Formula & Space group & Case & Functional & Remark & Net spin moment of the cell [μB] & Largest spin moment on one atom [μB] \\
\hline
SSiU & P4/nmm & point defect Nb(U), 1 in 8 & HSE & - & 14.97 & 1.910 \\
β-indium monoselenide & - & point defect Sc(Se), 1 in 16 & DD-RSH-CAM & doubtful: the moment doesn't fit the electron count, so bands are partly filled on this k-mesh & 1.5 & 0.612 \\
ordered Sc0.75In0.25N & Cmmm & point defect C(N) (site 3 of 4), 1 in 16 & N12 & doubtful & 0.459 & 0.121 \\
Ag2F7GaMg weberite & - & point defect O(F) (next to 1 Ga), 1 in 28 & r2SCAN+D4 & - & 1 & 0.345 \\
Ca7CuO12Pt2 & C2 & point defect H(O) (site 3 of 6), 1 in 24 & r2SCAN+D3(BJ) & - & 1 & 0.613 \\
In2O6VZn & P1 & point defect N(O) (site 3 of 6), 1 in 18 & GGA-PBEsol & - & 2 & 0.716 \\
Ge2LaNbO8 & I-4 & neutral point defect Va(Ge) (site 2 of 2), 60-atom cell & DFT-LDA & - & 1.903 & 0.355 \\
AgO8W2Y & C2/m & neutral point defect Va(O) (site 4 of 5), 24-atom cell & WC & - & 2 & 1.191 \\
GdOSi & C2/m & neutral point defect O(i), 24-atom cell & r²SCAN & - & 0.000 & 6.913 \\
indium(III) nitride (InN) & - & point defect Li(In), 1 in 18 & r2SCAN+D3(BJ)-ATM & doubtful: the moment doesn't fit the electron count, so bands are partly filled on this k-mesh & 1.778 & 0.282 \\
Ni5Sn & R32 & Zn substituting for Ni (next to 9 Ni and 3 Sn), 1 in 20 & GGA-PBEsol & - & 0.001 & 0.000 \\
kesterite-type Cu2GeTe4Zn & - & point defect Nb(Ge), 1 in 4 & r²SCAN & - & 1 & 0.950 \\
RbTbS2 & R-3m & neutral Tb vacancy, 28-atom cell & GGA-PBEsol & - & 39 & 6.026 \\
α-copper(II) pyroarsenate & - & point defect Cl(O) (site 1 of 4), 1 in 28 & r²SCAN & not the ground state & 7 & 0.662 \\
MoSe2TaTe2 & P3m1 & point defect Sb(Te) (site 1 of 4), 1 in 12 & HSE & doubtful & 6.053 & 0.610 \\
ordered MoSe1.5Te0.5 & P-6m2 & point defect Br(Te), 1 in 6 & rev-vdW-DF2 & doubtful & 0.237 & 0.045 \\